Simulation summary

SrBaTi2O6 in P4/mmm (-2% biaxial strain in the (001) plane) was studied in PBE0, where its calculated E_gap equals 4.0 eV. Experiment gives Ba0.5Sr0.5TiO3 (alloy, Pm-3m) an optical gap of 3.05 eV (film, spin-coated at 5500 rpm on Si, annealed at 850 C, Tauc plot from reflectance).
WMoSe6 in P4mm was studied in HSE06, where its calculated E_gap equals 0.0 eV.
Within LDA, K3CuCr2O8 in P-3m1 is found to have a calculated E_gap of 1.2 eV.
ZrSnO4 in I-4m2 was studied in HSE06, where its calculated E_gap equals 4.9 eV.
TiHfCN in P4/mmm (-2.4% biaxial strain in the (100) plane, other dimensions held) was studied in r2SCAN, where its calculated E_gap equals 0.0 eV.
wurtzite BN was studied in RPBE, where its calculated E_gap equals 5.5 eV. In experiments on BN (h-BN, P63/mmc), the band gap is 5.9 eV (approximate).
ordered ScGa0.5Al0.5O3 in R3 was studied in HSEsol, where its calculated E_gap equals 6.1 eV.
Within PBE, Ru4IrNi3 in Fmm2 (-1% biaxial strain in the (010) plane) is found to have a calculated E_gap of 0.0 eV.
W2Se3Te in P-3m1 was studied in vdW-DF-C09, where its calculated E_gap equals 0.4 eV.
Within HSEsol, TiO2 in P42/nmc (on the lattice of HfO2) is found to have a calculated E_gap of 3.1 eV. Experiment gives unstrained TiO2 (phase not stated) a band gap of 3.2 eV (pure).
Within GW (G₀W₀@PBE), wurtzite MgTe in P63mc (at 2 GPa) is found to have a calculated E_gap of 4.0 eV. Experimentally, MgTe (β, wurtzite, P63mc) at ambient pressure has a band gap of 3.49 eV (direct).
Within vdW-DF-C09, calcite-type AlBO3 in R-3c (-1.5% biaxial strain in the (0001) plane) is found to have a calculated E_gap of 5.8 eV.
A 2D slab of VS2 was studied in PBE, where its calculated E_gap equals 0.0 eV.
ZrMoCN in P3m1 (+3% uniaxial strain along [0001], other dimensions held) was studied in r2SCAN, where its calculated E_gap equals 0.0 eV.
TiCuAl2 in Pmn21 was studied in PBEsol, where its calculated E_gap equals 0.0 eV.
Within HSE06@PBE, ordered In0.5Ga0.5Se in R3m (+1% biaxial strain in the (0001) plane) is found to have a calculated E_gap of 0.7 eV.